Computed values

formula & case & method & remark & result \\
\hline
a free-standing (100) film of 6 cation layers cut from polar orthorhombic (Pca21) ZrO2 & polar axis c, 1×2 cell, bare, doped with 1 La for Zr and 1 F for O per 51 Å² cell, dopants in the middle layers & PBEsol on r2SCAN+rVV10 geometries & not checked against measurements & La incorporation energy from hexagonal La$_{2}$O$_{3}$ and HF with monoclinic ZrO$_{2}$ and H$_{2}$O formed -0.337 eV per La; absolute change in vacuum-level offset upon doping 0.25 eV \\
free-standing Hf$_{0.5}$Zr$_{0.5}$O$_{2}$ slab (parent phase: tetragonal P42/nmc, orientation: (101), cation layers: 6) & indexed on a 3.6 × 3.6 × 5.2 Å cell, Hf and Zr in alternate planes, 1×2 cell, bare, doped with 2 La for Hf and 1 O vacancy per 90 Å² cell, dopants in the second cation layer at the face with the lower vacuum level before doping & r2SCAN+rVV10 & not checked against measurements & E$_{sol}$ (from h-La$_{2}$O$_{3}$, releasing m-HfO$_{2}$) -0.424 eV per La; change in vacuum level difference upon doping (initially higher-E$_{vac}$ face minus initially lower-E$_{vac}$ face) 0.85 eV \\
a free-standing (001) film of 6 cation layers cut from antipolar orthorhombic (Pbca) HfO2 & indexed on a 10.0 × 5.2 × 5.0 Å cell, bare, doped with 1 La for Hf and 1 interstitial H per 52 Å² cell, dopants in the outermost cation layer & r2SCAN+rVV10 & not checked against measurements & solution energy relative to hexagonal La$_{2}$O$_{3}$, H$_{2}$O and monoclinic HfO$_{2}$ -2.399 eV per La; dopant-induced shift in the vacuum-level step ΔE$_{vac}$ (dopant side minus far side) -1.39 eV \\